Task: estimate the r2SCAN result for SrRhCu [Imma].
Answer: principal EFG component Vzz at the Cu site -5.99 ×10²¹ V/m², asymmetry parameter of the electric field gradient at Cu 0.52, absolute value of eQV_zz/h at the copper nucleus 31.8 MHz and highest Cu NQR frequency 16.6 MHz

Q: What does r2SCAN give for rhombohedral Ag6GeF12 [#148]?
A: The principal EFG component Vzz at the Ag site is 2.97 ×10²¹ V/m², the asymmetry parameter of the electric field gradient at Ag is 0.15, the principal EFG component Vzz at the Ge site is 0.54 ×10²¹ V/m², the asymmetry parameter of the electric field gradient at Ge is 0.00, the absolute value of eQV_zz/h at the germanium nucleus is 2.58 MHz and the highest Ge NQR frequency is 0.429 MHz.

Task: estimate the r2SCAN+U+rVV10 result for monoclinic CrTlK2Br6 [#14].
Answer: principal EFG component Vzz at the K site -1.01 ×10²¹ V/m², asymmetry parameter of the electric field gradient at K 0.71, absolute value of eQV_zz/h at the potassium nucleus 1.47 MHz, highest K NQR frequency 0.796 MHz, principal EFG component Vzz at the Tl site 3.32 ×10²¹ V/m² and asymmetry parameter of the electric field gradient at Tl 0.57

Q: What does r2SCAN give for rhombohedral Zn15Pd2Ba2 [#166]?
A: The principal EFG component Vzz at the Ba site is 1.96 ×10²¹ V/m², the asymmetry parameter of the electric field gradient at Ba is 0.00, the absolute value of eQV_zz/h at the barium nucleus is 11.2 MHz, the highest Ba NQR frequency is 5.59 MHz, the principal EFG component Vzz at the Pd site is 1.45 ×10²¹ V/m² and the asymmetry parameter of the electric field gradient at Pd is 0.00.

Task: estimate the r2SCAN+U+rVV10 result for monoclinic MnMgBr4 [#10].
Answer: principal EFG component Vzz at the Mg site 0.098 ×10²¹ V/m², asymmetry parameter of the electric field gradient at Mg 0.57, absolute value of eQV_zz/h at the magnesium nucleus 0.471 MHz, highest Mg NQR frequency 0.134 MHz, principal EFG component Vzz at the Mn site 0.37 ×10²¹ V/m² and asymmetry parameter of the electric field gradient at Mn 0.38

Q: What does r2SCAN give for Ti4Ta2Ge5 [Ibam]?
A: The principal EFG component Vzz at the Ta site is -20.4 ×10²¹ V/m², the asymmetry parameter of the electric field gradient at Ta is 0.74, the absolute value of eQV_zz/h at the tantalum nucleus is 1560 MHz and the highest Ta NQR frequency is 315 MHz.

Task: estimate the r2SCAN+rVV10 result for monoclinic B4O5F2 [#12].
Answer: principal EFG component Vzz at the F site 13.4 ×10²¹ V/m² and asymmetry parameter of the electric field gradient at F 0.70

Task: estimate the r2SCAN result for orthorhombic Ga3RhY4 [#25].
Answer: principal EFG component Vzz at the Rh site -4.21 ×10²¹ V/m² and asymmetry parameter of the electric field gradient at Rh 0.53